According to rev-vdW-DF2, an adatom of vanadium on free-standing monolayer 2H-MoS2 (remark: not checked against measurements) has a binding energy of the free neutral atom to the sheet (positive if bound) of 2.67 eV.
According to DFT-HSE06, Fe_int inside the layer in free-standing InSe monolayer (remark: the same atoms are lower as another defect; not checked against measurements) has a binding energy of the free neutral atom to the sheet (positive if bound) of 1.23 eV.
At the r2SCAN+rVV10 level, Au/2H-WSe2 (adatom on a free-standing monolayer, εxx = εyy = +4%) (remark: not checked against measurements) shows a binding energy of the free neutral atom to the sheet (positive if bound) of 0.98 eV.